Calculated properties

crystal  space group  system  method  remark  result
ZrTaNb6  Amm2  [001], [010] shear strain component = +2.4%  DFT (PBEsol)  -  density of states N(E) averaged over approximately E_F ± 0.2 eV 1.551 states/eV per atom; energy difference ΔE with respect to the unstrained lattice 0.341 meV per atom; σ_shear 0.322 GPa
MnV2B4  Immm  -  DFT (PBEsol)  -  density of states N(E) averaged over approximately E_F ± 0.2 eV 0.400 states/eV per atom; spin polarisation of the electronic states near the Fermi level 1.28 %; maximum local spin moment 1.498 Bohr magnetons; magnetocrystalline anisotropy energy (MAE, easy axis positive) 0.009 meV per atom; magnetocrystalline anisotropy energy density (positive for an easy axis) 0.183 MJ/m³; orbital contribution to the magnetic moment of the most magnetic element -0.014 Bohr magnetons
Ba2HfTaO6  P4/mmm  +2% biaxial strain in the (110) plane  r2SCAN meta-GGA  -  density of states N(E) averaged over approximately E_F ± 0.2 eV 0.250 states/eV per atom; ⟨σ_∥⟩ (tension positive) 6.940 GPa
CuAg6Bi2  P-62m  -  r2SCAN meta-GGA  doubtful: the k-mesh, or the interpolation on it, may be too coarse  density of states N(E) averaged over approximately E_F ± 0.2 eV 0.258 states/eV per atom
CaRhFeP2  I-4m2  -  DFT (PBEsol)  -  density of states N(E) averaged over approximately E_F ± 0.2 eV 0.487 states/eV per atom; G_H 91.72 GPa; polycrystalline Young's modulus (Hill) 223.6 GPa; elastic stiffness c11 281.4 GPa; elastic stiffness c12 108.4 GPa; elastic stiffness c13 73.76 GPa
CoPtPdCu  F-43m  -  TASK  -  density of states N(E) averaged over approximately E_F ± 0.2 eV 1.232 states/eV per atom; average electron speed at the Fermi level 1.982 10⁵ m/s; spin polarisation of the electronic states near the Fermi level -87.19 %; maximum local spin moment 2.307 Bohr magnetons
Sc3S2  R-3m  -4.5% biaxial strain in the (10-10) plane, other dimensions held  DFT (PBEsol)  -  density of states N(E) averaged over approximately E_F ± 0.2 eV 0.892 states/eV per atom; energy difference ΔE with respect to the unstrained lattice 59.84 meV per atom; ⟨σ_∥⟩ (tension positive) -12.24 GPa
ScGa  Pnma  on the lattice of ScSi  r2SCAN meta-GGA  -  density of states N(E) averaged over approximately E_F ± 0.2 eV 0.683 states/eV per atom; G_H 57.35 GPa; polycrystalline Young's modulus (Hill) 148.8 GPa; Poisson's ratio ν_H in the Hill approximation 0.297; longitudinal wave velocity of the polycrystalline aggregate 6.137 km/s; transverse sound velocity v_t of the polycrystalline aggregate 3.298 km/s
cubic SrVO3  Pm-3m  +0.5% uniaxial strain along [110]  DFT (PBEsol)  -  density of states N(E) averaged over approximately E_F ± 0.2 eV 0.318 states/eV per atom; spin polarisation of the electronic states near the Fermi level 10.40 %; energy difference ΔE with respect to the unstrained lattice 0.224 meV per atom; σ (uniaxial, tension positive) 1.460 GPa
CuAu5In2  Pmm2  -1% (010) biaxial strain  DFT (PBEsol)  doubtful: the k-mesh, or the interpolation on it, may be too coarse  density of states N(E) averaged over approximately E_F ± 0.2 eV 0.332 states/eV per atom
Ta4Ag  I4/m  -  r2SCAN meta-GGA  -  density of states N(E) averaged over approximately E_F ± 0.2 eV 0.783 states/eV per atom; G_H 57.30 GPa; polycrystalline Young's modulus (Hill) 155.7 GPa; elastic stiffness c11 253.6 GPa; elastic stiffness c12 124.7 GPa; elastic stiffness c13 163.2 GPa
Zn7Ni  Fm-3m  -  r2SCAN meta-GGA  -  density of states N(E) averaged over approximately E_F ± 0.2 eV 0.235 states/eV per atom
rammelsbergite (NiAs2)  -  -  r2SCAN+rVV10  -  density of states N(E) averaged over approximately E_F ± 0.2 eV 0.375 states/eV per atom
B2 VRu  Pm-3m  under 4 GPa pressure  BLYP  -  density of states N(E) averaged over approximately E_F ± 0.2 eV 1.899 states/eV per atom; average electron speed at the Fermi level 2.784 10⁵ m/s
SrPd2SnP  I4mm  -  DFT-LDA  -  density of states N(E) averaged over approximately E_F ± 0.2 eV 0.465 states/eV per atom
SbAl4PAs4  Imm2  -  r2SCAN+rVV10  -  density of states N(E) averaged over approximately E_F ± 0.2 eV 0.216 states/eV per atom